First-principles data

HfZr5N6 [P-6m2], neutral N vacancy (site 1 of 3), 48-atom cell, from the pure elements / HSE (remark: doubtful: it includes the strain energy of another functional's geometry) / formation energy E_f: 3.5 eV
Mg6ZnIn2 [No. 189], neutral Mg-site vacancy (12-fold site), 27-atom cell, from the pure elements / PET-OMat-S (machine-learned potential) / formation energy E_f: 0.8 eV
GaAl6As7 [No. 119], neutral Al antisite on the As site (site 1 of 4), 28-atom cell, from the pure elements / LDA (remark: doubtful: it includes the strain energy of another functional's geometry) / formation energy E_f: 2.9 eV
Ga3SiCN3 [No. 6], neutral native Si interstitial, 32-atom cell, from the pure elements / LAK (remark: doubtful: it includes the strain energy of another functional's geometry) / formation energy E_f: 9.6 eV
Eu2O2S [P-3m1], neutral S vacancy, 30-atom cell, from the pure elements / GGA-PBEsol / formation energy E_f: 1.2 eV
Ca2RhPdSn4 [No. 38], neutral Rh antisite on the Sn site (next to 5 Ca, 2 Pd, 1 Rh and 4 Sn), 32-atom cell, from the pure elements / GGA-PBEsol / formation energy E_f: 0.9 eV
Y3Sc4AlN8 [No. 3], neutral Y-site vacancy (site 2 of 3), 32-atom cell, from the pure elements / GGA-PBEsol (remark: doubtful) / formation energy E_f: 8.2 eV
Ca2RhPt3 [No. 166], neutral Pt-site vacancy, 24-atom cell, from the pure elements / LDA (remark: doubtful: it includes the strain energy of another functional's geometry) / formation energy E_f: 3.0 eV
YSc4AlN6 [No. 12], neutral Sc-site vacancy (site 2 of 2), 36-atom cell, from the pure elements / SevenNet-l3i5+D3(BJ) (machine-learned potential) / formation energy E_f: 8.2 eV
In6NP5 [No. 25], neutral P-site vacancy (site 3 of 3), 24-atom cell, from the pure elements / SevenNet-l3i5 (machine-learned potential) / formation energy E_f: 2.0 eV
In4Ga2P3As3 [P-4m2], neutral In vacancy (site 2 of 2), 24-atom cell, from the pure elements / GGA-PBEsol / formation energy E_f: 3.1 eV
Cd3STe2 [P3m1], neutral Cd vacancy (site 5 of 6), 48-atom cell, from the pure elements / r2SCAN+SOC (remark: doubtful: it includes the strain energy of another functional's geometry) / formation energy E_f: 2.5 eV